Simulation summary

compound	symmetry	case	method	remark	result
AgBiAsI	R3m	neutral Bi-on-I antisite, 28-atom cell, from the pure elements	DFT (r2SCAN)	-	defect formation energy 1.95 eV
GaAlAs2	P3m1	Ga-site Zn (site 2 of 3), 1-in-9 replacement	DFT (PBEsol)	doubtful	total spin magnetic moment of the cell 0.042 μ_B; maximum local spin moment 0.003 μ_B
beta-Ga2O3(100)	C2/m	thickness t = 11.9 Å	PBE+D3(BJ)	doubtful: it includes the strain energy of another functional's geometry	γ_surf 0.85 J/m²
kieserite-type MgH2SeO5	-	neutral Mg-on-Se antisite, 36-atom supercell, referenced to the pure elements	MACE-MPA-0 (machine-learned potential)	-	defect formation energy 4.47 eV
2H-WSSe	-	ultrathin sheet, 1-layer	PBE+D3(BJ)	doubtful	EA 3.24 eV
NiNbO4(001)	P2/c	thickness t = 5.0 Å	DFT (PBEsol)	-	maximum local spin moment 0.642 μ_B
InGaPSb	R3m	Ga-site Cd, 25% Cd-doped	DFT (PBEsol)	-	length of lattice vector a 4.186 angstrom; cell parameter along the c axis 21.51 angstrom; average distance from the dopant site to its 4 nearest neighbors 2.612 angstrom; relative variation of the volume per atom 0.538 %
face-centered cubic Rh(110)	-	thickness t = 4.0 Å	DFT (PBEsol)	-	average nearest-neighbor distance 2.514 angstrom; extent of the slab's atomic coordinates along the surface normal 2.461 angstrom; shortest interatomic distance 2.460 angstrom
AgInGe2O6	R-3	-	AM05	doubtful	hole effective mass (harmonic mean over directions) 2.551 m0
TiTaNbC3	P3m1	Nb-site Pb, 1-in-4 replacement	DFT (PBE)	-	length of lattice vector a 3.171 angstrom; cell parameter along the c axis 7.764 angstrom; average distance from the dopant site to its 6 nearest neighbors 2.346 angstrom; relative variation of the volume per atom 3.336 %
YAl2Ge2	P-3m1	Ge-site As, 1-in-12 replacement	DFT (PBEsol)	-	substitution energy E_sub -0.14 eV
W2S3Se	P3m1	neutral S vacancy (site 1 of 3), 24-atom cell	PBE+D3(BJ)	-	average nearest-neighbor outward relaxation at the defect site -0.043 angstrom; largest atomic shift in the host crystal 0.049 angstrom
chalcopyrite AgGaS2	I-42d	Zn substituting for Ga, 1 in 8	DFT (PBE)	-	substitution energy E_sub 0.83 eV
β-CuCl(10-10)	-	thickness t = 13.2 Å	BLYP	doubtful: it includes the strain energy of another functional's geometry	γ_surf -0.03 J/m²
MnFeNi2(110)	P4/mmm	thickness t = 3.7 Å	DFT (PBEsol)	-	magnetic moment per atom 2.10 μ_B/atom
alpha-CdSO4	Pmn21	(100) surface, 6.6 Å film	DFT (PBE)	-	E_vac − E_VBM 7.63 eV